Computed values

formula, space group, case, functional, remark, result
IBr3, "P-1, No. 2", external pressure of 1 GPa, HSE06+D3, without LO-TO splitting, top zone-centre optical mode 241 cm^-1
Hf3Se2S3Te, "P1, No. 1", -, MN12-L, doubtful, electron band mass 0.54 m₀